Calculations on spinel MnFe2O4 (Fd-3m) with vdW-DF-cx yield an a of 8.353 Å. Measurements on it find a = 8.5 Å (spinel, bulk).
With PBEsol, we obtain for Ba3ThSe7 (Imm2) an a of 5.771 Å, a b-axis length of 12.373 Å and a c of 9.427 Å.